| compound | space group | system | functional | remark | result |
|---|---|---|---|---|---|
| beta-Si3N4 | P63/m | Re_Si, charge 0, spin 1/2, about Cs symmetry, nucleus: Si with 4 N at 1.69 to 1.74 Å, 3.03 Å from the atom with the most spin, mean of 2 alike | PBEsol on HSE06 geometries | - | local spin population from Voronoi analysis 0.010 electrons |
| clean GaN(10-10) surface | - | ordered monolayer of the phosphonic acid C12H24F3O3P (R-PO(OH)2 → RPO3H* + H*, R = 12,12,12-trifluorododecyl, H* on a surface anion), packing density 3.04 molecules/nm², 1 per supercell | rev-vdW-DF2 | this kind of calculation missed its lab check; such changes were mostly too negative; protons moved, so the layer isn't quite the equation's product | work function change upon coating (vacuum level shift, no band bending) 1.11 eV |